compound; case; functional; remark; result
hydroxylated α-cristobalite SiO2(101) with 4.9 single silanols per nm²; "reaction O-Ti(C5H5)(NMe2)2* + O3 → O-Ti(NMe2)2(C5H5O3)* (oxidant's insertion; following O-H* + TiCp(NMe2)3 → O-Ti(C5H5)(NMe2)2* + HNMe2; the grafted Ti is bonded to one O of the surface), slab model with a 1.63 nm² lateral cell"; r²SCAN+rVV10; "an electron probably moves on adsorption; the surface has already gained unpaired spins"; "ΔE_ZPE of the intrinsic activation barrier (adsorbed state → TS) -0.01 eV; zero-point correction to E_ads before reaction 0.03 eV"
otherwise bare Si0.5Ge0.5(001)-2×1 surface, biaxially strained by −2.0% to match the in-plane lattice of Si; "reaction Ga(CH3)2* → GaCH3* + CH3* (decomposition of an adsorbed fragment; the group's CH3 moves to a surface Si atom that is three or more bonds from its site, and its Ga atom bonds to a surface Ge atom that is two bonds from its site) at the two atoms of one dimer (Si-Ga(CH3)2 and Si-CH3), slab model with a 2.36 nm² lateral cell"; r²SCAN+rVV10; "one random arrangement of the alloy; the reference surface isn't in its lowest form; the reference surface relaxed to a lower form"; change in activation barrier due to zero-point energy -0.01 eV
adatom-reconstructed clean Ge(111)-2×2; "reaction Si3H8(g) → Si3H7* + H* (dissociative adsorption; Si3H7 goes to the Ge rest atom and H to the Ge adatom) at an adatom and the nearest rest atom (bare Ge and bare Ge), slab model with a 1.66 nm² lateral cell"; r²SCAN+rVV10; -; "ΔE_ZPE of the intrinsic activation barrier (adsorbed state → TS) -0.05 eV; zero-point vibrational energy (ZPVE) correction to the TS energy, relative to the separated reactants -0.05 eV; zero-point correction to E_ads before reaction 0.00 eV; ΔE_ZPE of the product state, referenced to the separated reactants 0.00 eV"
clean (111) surface of Al; reaction B2H6 → H* + B2H5* (dissociative adsorption), slab model with a 1.10 nm² lateral cell; r²SCAN+rVV10; -; "ΔE_ZPE of the intrinsic activation barrier (adsorbed state → TS) -0.18 eV; zero-point vibrational energy (ZPVE) correction to the TS energy, relative to the separated reactants -0.16 eV; zero-point correction to E_ads before reaction 0.02 eV; ΔE_ZPE of the product state, referenced to the separated reactants -0.10 eV"
Si(111), with one H on each top Si atom; etch step (*Si)GeH2(OH) + HF(g) + H2O(g) → *SiH + GeH2F(OH)(g) + H2O(g) (HF breaking the last Ge-Si back bond, with H2O as the proton's relay), 1.15 nm² cell; r²SCAN+rVV10; "the reference surface relaxed to a lower form; the saddle covers only part of the step"; "vibrational zero-point correction to ΔE‡ with respect to the pre-reaction adsorption complex -0.03 eV; zero-point vibrational energy (ZPVE) contribution to the transition state energy relative to isolated reactants 0.16 eV"
fluorinated bixbyite Y2O3(111), with 3.1 F per nm²; ligand transfer F* + Si(CH3)4 → CH3* + SiF(CH3)3, which hands CH3 to a top Y atom (originally bonded to 3 O and 3 F), 1.94 nm² cell; r²SCAN+rVV10; the reagent may bind far more strongly at the surface's O; "change in zero-point energy from the adsorbed state to the transition state -0.05 eV; ΔZPE of adsorption before reaction 0.01 eV"
hydroxylated Al2O3(0001) of the α phase, with 15.3 bridging OH groups per nm²; "reaction O-Si(SiCl3)Cl2* + H2O → O-Si(SiCl3)Cl(OH)* + HCl (co-reactant's ligand exchange; following O-H* + Si2Cl6 → O-Si(SiCl3)Cl2* + HCl; the grafted Si is bonded to one O and two OH of the surface; SiCl3 = trichlorosilyl), simulation box cross-sectional area: 1.37 nm2"; r²SCAN+rVV10; the saddle may be that of another motion; "ΔZPE‡ relative to the adsorbed pre-reaction complex 0.00 eV; ZPE contribution to the barrier height measured from the separated reactants 0.08 eV"
(0001)-oriented β-Si3N4 covered by OH and NH species at respective areal densities of 6.0 and 6.0 per nm²; "etch step (*N)Si(OH)3 + H2O(g) → *NH + Si(OH)4(g) (H2O breaking the last Si-N back bond, with a neighbouring group of the surface as the proton's relay; once the site has reacted with 2 H2O), simulation box with 1.50 nm² in-plane area"; r²SCAN+rVV10; "the reference surface relaxed to a lower form; the surface is metastable, as it has a lower form"; "vibrational zero-point correction to ΔE‡ with respect to the pre-reaction adsorption complex -0.04 eV; zero-point vibrational energy (ZPVE) contribution to the transition state energy relative to isolated reactants 0.07 eV; ΔZPE for reactant adsorption 0.11 eV; zero-point energy correction to the reaction energy from separated reactants to separated products 0.02 eV"